DFT results

| crystal | system | method | smallest bonded Ir–Ir distance [angstrom] | maximum Ir–Ir bond length [angstrom] | surface–adsorbate Ir–S bond length [angstrom] |
|---|---|---|---|---|---|
| Ir(111), with a quarter layer of O in fcc hollows (2×2) | surface Ir atom (bonded to 9 Ir, and to S of the adsorbate; 1.1 Å below the adsorbate-free surface's top heavy atom) beside intact adsorbed EtSH, coverage 0.98 per nm² | r2SCAN+rVV10 | 2.72 | 2.78 | 2.32 |